Computed values

Compound, Space group, Theory, Result
AgInMoO5, "C2/c, #15", r²SCAN, conduction-band effective mass at 3° from the c axis 0.82 m_e; b-axis electron effective mass 1.0 m_e; mn* at 3° to the bc-plane normal 1.9 m_e
potassium magnesium trichloride (KMgCl3), "P4/mbm, #127", r²SCAN, mn* parallel to the (001) plane 0.44 m_e; electron m* (∥ c) 0.40 m_e
Bi4SnS7, P-3m1, r2SCAN+rVV10, mn* parallel to the (001) plane 0.18 m_e
O4TaV, "C2/m, #12", r2SCAN+U, conduction-band effective mass at 4° from the c axis 5.3 m_e; b-axis electron effective mass 6.0 m_e; mn* at 4° to the bc-plane normal 22 m_e